Computed values

crystal & symmetry & system & theory & remark & result \\
\hline
Ba$_{2}$BN$_{2}$Cl & R$\bar{3}$m & - & PBEsol & - & lowest optical phonon at the zone centre (negative if imaginary) 39.36 cm⁻¹; mean electronic relative permittivity 3.677; mean lattice thermal conductivity at 300 K 2.970 W/(m K); lattice thermal conductivity across the c axis at 300 K 3.676 W/(m K); lattice thermal conductivity along the c axis at 300 K 1.559 W/(m K); mean lattice thermal conductivity at 300 K with a single isotope of each element 2.989 W/(m K) \\
La3CuNi & Cmcm & - & r²SCAN & - & formation energy -0.11 eV/atom \\
Lu5YO9 & P3m1 & on the lattice of La5YO9 & DD-r2SCANH & - & calculated smallest direct gap 5.291 eV \\
Zn$_{3}$MgCdS$_{2}$Te$_{3}$ & Cm & - & r²SCAN & - & static dielectric constant 9.5 \\
L12 CoNi$_{3}$ & Pm$\bar{3}$m & +0.8% biaxial strain parallel to (001) & PBEsol+DMFT & - & largest lasting moment of a d shell in the paramagnet 1.402 μB; largest instantaneous moment of a d shell 1.792 μB; mass enhancement of the quasiparticles 2.986 \\
LaZnAs & P63/mmc & - & PBEsol & - & volume 21.7 Å³/atom \\
sodium magnesium indium selenide (NaMg$_{2}$InSe$_{4}$) & I$\bar{4}$2m & - & PET-OMAD-S (machine-learned potential) & - & formation energy -0.97 eV/atom \\
Hg$_{4}$At$_{3}$Br$_{5}$ & Cm & - & PET-MAD-S 1.6+D3(BJ) (machine-learned potential) & - & formation energy -0.60 eV/atom \\
thallium cadmium zinc fluoride (Tl$_{2}$CdZnF$_{6}$) & P4/mmm & pressurized to 2 GPa & PET-MAD-S 1.6 (machine-learned potential) & - & volume 15.2 Å³/atom \\
intermetallic Pt$_{3}$CuAl$_{2}$ & P4/mmm & - & MACE-MPA-0 (machine-learned potential) & - & formation energy -0.78 eV/atom \\
yttrium cadmium aluminum germanide (Y$_{3}$CdAl$_{3}$Ge$_{2}$) & P$\bar{6}$2m & - & r²SCAN & - & resistivity from phonons at 300 K (in the basal plane) 59.91 μΩ cm; resistivity from phonons at 300 K (along c) 86.02 μΩ cm; electron-phonon coupling constant λ 0.402; electrons' mean free path at 300 K 5.078 nm \\
IrNi2ZnB & P4/mmm & - & optB86b-vdW & - & formation energy -0.16 eV/atom \\
hafnium tin platinum selenide (HfSnPtSe$_{6}$) & R3 & -1.2% biaxial strain parallel to (0001) & HSE06+D3(BJ) & - & calculated smallest direct gap 1.908 eV; energy relative to the unstrained cell 2.628 meV/atom; mean in-plane stress, positive in tension -1.535 GPa \\
HfGe$_{3}$O$_{8}$ & Cmmm & - & vdW-DF & - & calculated band gap 1.90 eV \\
intermetallic Pd$_{2}$CuAl & P4/mmm & - & TM & - & formation energy -0.60 eV/atom \\
titanium platinum sulfide (TiPtS$_{4}$) & P$\bar{3}$m1 & with the lattice vectors of TiPtSe$_{4}$ & LDA & doubtful: the gap is so narrow that the bands may be crossed or inverted & calculated band gap 0.13 eV \\